First-principles data

DFT-r2SCAN gives ZrCoZn5 (P4/mmm) a bulk modulus B0 of 102 GPa.
DFT-r2SCAN predicts that La3Rh2Pt2Ge4 (Immm) has an ε2^inter(3 eV) of 12 and an ε2^inter(5 eV) of 8.5.
r²SCAN+rVV10 shifted to the HSE06 gap gives AgIn4AlSe8 (P-42m) a theoretical absorption threshold measured from the band-gap energy of 0.17 eV, a direct absorption onset at α = 10 μm⁻¹ of 2.95 eV, a direct optical absorption coefficient α at λ = 589 nm of 4.1 per μm and an ideal solar cell efficiency for a 0.5 μm thick absorber with direct absorption only of 26.2 %.
DFT-r2SCAN gives FrRu(SO4)2 (C2/m) an average Bader volume of Fr of 40.7 Å³, an average Bader volume of Ru of 12.0 Å³, an average Bader volume of S of 3.6 Å³ and an average Bader volume of O of 15.0 Å³.
DFT-r2SCAN gives SrAu6Zn (P4/mmm) (remark: elastically unstable) a second-order elastic constant C11 of 90.1 GPa, a second-order elastic constant C12 of 95.7 GPa, a second-order elastic constant C13 of 91.0 GPa, a second-order elastic constant C33 of 132 GPa, a second-order elastic constant C44 of 26.9 GPa and a second-order elastic constant C66 of 6.1 GPa.
r²SCAN+rVV10 gives Sn3(BF4)F5 (P21/c) an in-plane me* of 2.2 m_e, a density of states effective mass for electrons of 5.1 m_e, a conduction-band effective DOS at 300 K of 2.9e+20 cm^-3, a gap to the next-higher conduction band of 0.00 eV, a valence-band hole effective mass of 5.0 m_e and an in-plane hole effective mass of 11 m_e.
DFT-r2SCAN predicts that IrPdGe2 (Pmn21) has a bare intraband plasma frequency ħω_p of 3.68 eV, a smallest principal Drude plasma energy ħω_p of 2.48 eV, a ħω of the lowest plasmon of 19.24 eV, a fraction of incident sunlight absorbed by an opaque specimen of 50 %, a light transmittance τv of a 10 nm layer of 23 % and a width of the hyperbolic region of 0.14 eV.
DFT-r2SCAN predicts that Ba2CeYO6 (P21/c) has a resistivity × MFP, worst axis of 33.3 ×10⁻¹⁶ Ω m² and a spin polarisation of the current of -100 %.
DFT-r2SCAN gives La7Co2In3 (Cmmm) an atomic volume of 29.9 Å^3/atom.
DFT-r2SCAN gives Th3Co3Sb4 (I-43d) a saturation magnetic polarisation Js of 0.16 T and a degree of spin polarisation at the Fermi energy of -100 %.
DFT-HSE06 gives Sr2Hf3S8 (C2/m) a theoretical energy band gap of 2.59 eV.
DFT-r2SCAN gives Zr3Co2Au3 (P-62m) a color coordinate L* of 77, a CIELAB a* of 4, a yellowness (b*) of -1 and a CIELAB chroma of 4.
DFT-r2SCAN gives MgNb5Ru6 (Immm) a color coordinate L* of 81, a CIELAB a* of 0.00, a yellowness (b*) of 0.00 and a CIELAB chroma of 1.
r²SCAN+U gives FeF2 (C2/m) an average net Bader charge per Fe atom of 1.60 e and an average net Bader charge per F atom of -0.80 e.
r²SCAN+U predicts that RbHgCrF6 (P312) has a me* in the ab plane of 0.91 m_e and an effective electron mass in the c direction of 1.4 m_e.
DFT-r2SCAN gives Ba5SrAu5 (C2/m) a rigidity modulus of 11.5 GPa, a Young's modulus of elasticity of 30.0 GPa, a Poisson's ratio σ of 0.30, a volumetric mass density of 6.77 g cm⁻³, a modulus of hydrostatic compression of 25.6 GPa and a universal anisotropy of 1.5.
DFT-HSE06 gives K3Tl2CaO6 (C2/m) a theoretical lowest direct bandgap of 0.58 eV and a theoretical band gap including spin-orbit coupling of 0.57 eV.
r²SCAN+U+rVV10 predicts that Na2CrBr4 (C2/m) has an electron mass parallel to the b-axis of 2.3 m_e, an electron effective mass along an axis tilted 19 degrees from [101] of 2.4 m_e and an electron effective mass along an axis tilted 18 degrees from [10−1] of 27 m_e.
DFT-r2SCAN gives CaYAu2 (P4/mmm) a λ at the reflectance dip of 480 nm and a reflectance at the dip minimum of 28 %.
DFT-r2SCAN predicts that Ca3Si2As4 (C2/c) has a minimum Si–As interatomic distance of 2.31 Å and a minimum Ca–As interatomic distance of 2.97 Å.
DFT-r2SCAN gives VPd6Pt2 (Fmmm) a minimum Pd–Pt interatomic distance of 2.67 Å and a minimum V–Pt interatomic distance of 2.68 Å.
DFT-HSE06 gives Cs2LiGdAt6 (Fm-3m) a theoretical energy band gap of 3.33 eV.
DFT-r2SCAN gives CaYIrO6 (P-31c) a K/μ of 2.06, a longitudinal sound velocity of 5.27 km/s, a transverse sound velocity of 2.86 km/s, a vm of 3.19 km/s, a TD of 397 K and a κph,min of 1.1 W/m-K.
DFT-r2SCAN predicts that SrAu6Bi2 (Immm) has a per-atom electron population of the occupied Au(5d) states of 9.8, a centroid of the occupied Au 5d PDOS (EF = 0) of -4.27 eV, a per-atom electron population of the occupied Bi(6s) states of 1.9, a centroid of the occupied Bi 6s PDOS (EF = 0) of -10.99 eV, a per-atom electron population of the occupied Bi(6p) states of 3.4 and a centroid of the occupied Bi 6p PDOS (EF = 0) of -3.32 eV.
r²SCAN+U predicts that Na5FeF8 (Cmmm) has a net magnetization of 0.36 μB per atom.
DFT-r2SCAN predicts that CuIn4SnS8 (R3m) has an unscreened plasma frequency of 2.05 eV, a Fermi velocity vF (rms) of 4.45 ×10⁵ m/s, a ρλ of 54.4 ×10⁻¹⁶ Ω m², a smallest intraband plasma frequency of 1.80 eV, a largest intraband plasma frequency of 2.16 eV and a figure of merit ρλ along the optimal transport axis of 47.9 ×10⁻¹⁶ Ω m².
DFT-r2SCAN predicts that Hf4CoGa3 (Pmm2) has a net magnetization of 0.00 μB per atom.
DFT-r2SCAN predicts that Ca3Pd4Sn2P2 (P-3m1) has a color coordinate L* of 75, a CIELAB a* of -3, a yellowness (b*) of -4 and a CIELAB chroma of 5.
DFT-r2SCAN predicts that Mg2Ir12Si7 (P-6) has a per-atom electron population of the occupied Ir(5d) states of 8.1, a centroid of the occupied Ir 5d PDOS (EF = 0) of -3.45 eV, a per-atom electron population of the occupied Si(3p) states of 2.9 and a centroid of the occupied Si 3p PDOS (EF = 0) of -5.03 eV.
r²SCAN+rVV10 gives Sc2S2ICl (Pmm2) an absolute value of the nuclear quadrupole coupling constant of chlorine of 9.51 MHz and a max. NQR freq. (Cl) of 5.33 MHz.
DFT-r2SCAN predicts that UB2C (R-3m) has a B-site Vzz of -0.87 ×10²¹ V/m², an asymmetry parameter of the electric field gradient at B of 0.98, an absolute value of the nuclear quadrupole coupling constant of boron of 0.851 MHz, a max. NQR freq. (B) of 0.489 MHz, a C-site Vzz of 2.29 ×10²¹ V/m² and an asymmetry parameter of the electric field gradient at C of 0.73.
r²SCAN+rVV10 predicts that Y2ScSb3 (C2/m) has an average Bader volume of Y of 16.7 Å³, an average Bader volume of Sc of 12.6 Å³ and an average Bader volume of Sb of 40.9 Å³.